Simulation summary

| crystal | symmetry | case | method | result |
|---|---|---|---|---|
| MnGa2 | P-1 | (001) surface | DFT-r2SCAN | γ_surf 0.89 J m⁻² |
| ScBO3 | Cmcm | - | diffusion Monte Carlo on cohesion (with LDA's fixed nodes, against r²SCAN) | DMC correction to E_coh -0.07 eV per atom |
| Cu₂Al₂Se₃S | C2, No. 5 | - | DFT-HSE06 | theoretical lowest direct bandgap 2.47 eV; theoretical SOC-corrected band gap 2.44 eV |
| Th₂TcAl₃ | P6₃/mmc, No. 194 | compare: mixture | RPBE | RPBE equilibrium volume 21.09 Å^3/atom; E_form (GGA-RPBE) -0.442 eV per atom |
| Mn₅Co₃ | P4/mmm, No. 123 | - | r²SCAN, harmonic | r2SCAN-calculated lowest optical vibrational frequency at Γ (minus sign for imaginary modes) 110 cm-1; highest zone-centre mode frequency from r²SCAN, neglecting LO–TO splitting 301 cm-1; r2SCAN frequency of the softest cell-doubling mode (imaginary shown as negative) 57 cm-1; most negative vibrational frequency with the r2SCAN meta-GGA (0 if all frequencies are real) 0 cm-1; highest r2SCAN phonon frequency 303 cm-1; mean phonon wavenumber at the r²SCAN level 214 cm-1 |
| Zr4NbTe4 | I4/m | - | r²SCAN+rVV10 | modulus of elasticity in shear 33 GPa; Young's modulus of elasticity 86 GPa |
| Nb₄CoSi(2 0 1) surface | P4/mcc, No. 124 | spin polarisation off | DFT-r2SCAN | work function φ 3.97 eV |
| Mn₈Ge | I4/mmm, No. 139 | - | DFT-r2SCAN | mean atomic volume 14.3 Å^3/atom |
| Sb2S | P-3m1 | - | vdW-DF-cx | mass density 5.78 g/cm³; energy relative to competing phases 48 meV/atom; total DOS at the Fermi energy 0.05 per eV per atom |
| Ti₄Mn₃Pt | Im3̄m, No. 229 | - | DFT-r2SCAN | magnetic moment 0.40 Bohr magnetons per atom |
| TaRe | Pm3̄m, No. 221 | - | DFT-r2SCAN | mass density 18.84 g/cm³; energy relative to competing phases -107 meV/atom; cohesive energy per atom 8.26 eV per atom; total DOS at the Fermi energy 0.21 per eV per atom |
| cryolite-type Na₃YCl₆ | - | - | DFT-HSE06 | theoretical lowest direct bandgap 6.68 eV; theoretical SOC-corrected band gap 6.66 eV |